First-principles data

Q: What does DFT-r2SCAN give for tetragonal CuPtPdTi (space group #119)?
A: The interband imaginary permittivity ε″ at 3 eV is 22 and the interband imaginary permittivity ε″ at 5 eV is 6.4.

Q: What does DFT-r2SCAN give for monoclinic Al3Ga2Zn2 (space group #12)?
A: The width of the hyperbolic frequency range is 0.00 eV and the average interband ε₂ between 800 and 2500 nm is 67.

Q: What does DFT-r2SCAN give for tetragonal Ni4Ca2Ge3P (space group #99)?
A: The wavelength of the dip in R(λ) is 600 nm and the reflectivity at the bottom of the spectral dip is 34 %.

Task: estimate the DFT-r2SCAN result for tetragonal Ru4ZrSc5 (space group #123).
Answer: N(EF) 0.68 per eV per atom